Simulation summary

When largely disordered LuTi on amorphous ZrO2 with 4.5 O/nm² between them is calculated with r²SCAN (remark: a learned potential made the glass), the work function of the parted electrode is 3.251 eV.
We ran r²SCAN on crystalline Nb3MoC4 on amorphous HfO2 with 7 O/nm² between them (remark: a learned potential made the glass) and found that its work function of the parted electrode is 5.417 eV.
When Ru3V on amorphous ZrO2 is calculated with r²SCAN (remark: a learned potential made the glass), the work function of the parted electrode is 4.181 eV and the unrelaxed work of separation is 2.476 J/m².
When crystalline HfAlN2 on amorphous HfO2 with 2 O/nm² between them is calculated with r²SCAN (remark: a learned potential made the glass), the work function of the parted electrode is 4.253 eV and the unrelaxed work of separation is 4.153 J/m².
We ran r²SCAN on a HfPd electrode on Al$_2$O$_3$ (remark: a learned potential made the glass) and found that its work function of the parted electrode is 3.697 eV and its unrelaxed work of separation is 2.499 J/m².
We ran r²SCAN on a Hf$_3$La electrode on Al$_2$O$_3$ (remark: a learned potential made the glass) and found that its work function of the parted electrode is 2.745 eV and its unrelaxed work of separation is 2.812 J/m².
We ran r²SCAN on a largely disordered TlZr electrode on Al$_2$O$_3$, interfacial oxygen 4.5 nm⁻² (remark: a learned potential made the glass) and found that its work function of the parted electrode is 4.202 eV.
When a Cr$_3$Hf electrode on HfO$_2$ is calculated with r²SCAN (remark: a learned potential made the glass), the work function of the parted electrode is 3.620 eV and the unrelaxed work of separation is 3.343 J/m².
We ran r²SCAN on an Ir$_3$Tc electrode on HfSiO$_4$ (remark: a learned potential made the glass) and found that its work function of the parted electrode is 4.881 eV and its unrelaxed work of separation is 1.193 J/m².
When a largely disordered MgRe electrode on ZrO$_2$, interfacial oxygen 2 nm⁻² is calculated with r²SCAN (remark: a learned potential made the glass), the work function of the parted electrode is 3.924 eV and the unrelaxed work of separation is 4.449 J/m².
When crystalline WZrC2 on amorphous HfO2 with 2 O/nm² between them is calculated with r²SCAN (remark: a learned potential made the glass), the work function of the parted electrode is 5.058 eV and the unrelaxed work of separation is 3.540 J/m².
We ran r²SCAN on a largely disordered Al$_3$Pb electrode on HfO$_2$, interfacial oxygen 4.5 nm⁻² (remark: a learned potential made the glass) and found that its work function of the parted electrode is 4.412 eV.
When a Cu$_3$Hf electrode on Al$_2$O$_3$ is calculated with r²SCAN (remark: a learned potential made the glass), the work function of the parted electrode is 3.966 eV and the unrelaxed work of separation is 1.799 J/m².
We ran r²SCAN on a Bi$_3$In electrode on HfO$_2$ (remark: a learned potential made the glass) and found that its work function of the parted electrode is 3.940 eV and its unrelaxed work of separation is 0.416 J/m².
When a BaTc electrode on HfO$_2$ is calculated with r²SCAN (remark: a learned potential made the glass), the work function of the parted electrode is 2.296 eV and the unrelaxed work of separation is 2.070 J/m².
We ran r²SCAN on a largely disordered Zr$_3$La electrode on HfO$_2$, interfacial oxygen 7 nm⁻² (remark: a learned potential made the glass) and found that its work function of the parted electrode is 3.143 eV.
When crystalline W3AlN4 on amorphous Al2O3 with 7 O/nm² between them is calculated with r²SCAN (remark: a learned potential made the glass), the work function of the parted electrode is 5.795 eV.
When a largely disordered NiZr electrode on Al$_2$O$_3$, interfacial oxygen 4.5 nm⁻² is calculated with r²SCAN (remark: a learned potential made the glass), the work function of the parted electrode is 3.614 eV.
We ran r²SCAN on largely disordered Lu3W on amorphous ZrO2 with 4.5 O/nm² between them (remark: a learned potential made the glass) and found that its work function of the parted electrode is 3.286 eV.
We ran r²SCAN on a crystalline HfTiN$_2$ electrode on ZrO$_2$ (remark: a learned potential made the glass) and found that its work function of the parted electrode is 2.635 eV and its unrelaxed work of separation is 2.632 J/m².
When largely disordered Al3Ni on amorphous HfO2 with 2 O/nm² between them is calculated with r²SCAN (remark: a learned potential made the glass), the work function of the parted electrode is 4.428 eV and the unrelaxed work of separation is 2.740 J/m².
When a crystalline RuTi electrode on HfO$_2$, interfacial oxygen 4.5 nm⁻² is calculated with r²SCAN (remark: a learned potential made the glass), the work function of the parted electrode is 4.341 eV and the unrelaxed work of separation is 3.442 J/m².
When a crystalline Hf electrode on Al$_2$O$_3$ is calculated with r²SCAN (remark: a learned potential made the glass), the work function of the parted electrode is 4.196 eV and the unrelaxed work of separation is 3.992 J/m².
When a crystalline Al$_3$Re electrode on HfO$_2$, interfacial oxygen 2 nm⁻² is calculated with r²SCAN (remark: a learned potential made the glass), the work function of the parted electrode is 4.221 eV and the unrelaxed work of separation is 2.787 J/m².
When crystalline Rh3Mo on amorphous Al2O3 with 2 O/nm² between them is calculated with r²SCAN (remark: a learned potential made the glass), the work function of the parted electrode is 5.425 eV and the unrelaxed work of separation is 1.969 J/m².
When crystalline Hf3ZrC4 on amorphous Al2O3 with 7 O/nm² between them is calculated with r²SCAN (remark: a learned potential made the glass), the work function of the parted electrode is 4.685 eV.
When a crystalline Mo$_3$YN$_4$ electrode on ZrO$_2$, interfacial oxygen 2 nm⁻² is calculated with r²SCAN (remark: a learned potential made the glass), the work function of the parted electrode is 4.394 eV and the unrelaxed work of separation is 3.904 J/m².
When a CoV electrode on HfSiO$_4$ is calculated with r²SCAN (remark: a learned potential made the glass), the work function of the parted electrode is 3.877 eV and the unrelaxed work of separation is 1.633 J/m².
We ran r²SCAN on a PtTa electrode on HfSiO$_4$ (remark: a learned potential made the glass) and found that its work function of the parted electrode is 4.246 eV and its unrelaxed work of separation is 1.557 J/m².
When a Tl$_3$Zr electrode on Al$_2$O$_3$ is calculated with r²SCAN (remark: a learned potential made the glass), the work function of the parted electrode is 3.543 eV and the unrelaxed work of separation is 0.479 J/m².
We ran r²SCAN on a largely disordered Ca$_3$Ir electrode on ZrO$_2$, interfacial oxygen 7 nm⁻² (remark: a learned potential made the glass) and found that its work function of the parted electrode is 3.007 eV.
When a crystalline Mo$_3$ZrC$_4$ electrode on Al$_2$O$_3$, interfacial oxygen 2 nm⁻² is calculated with r²SCAN (remark: a learned potential made the glass), the work function of the parted electrode is 4.805 eV and the unrelaxed work of separation is 2.531 J/m².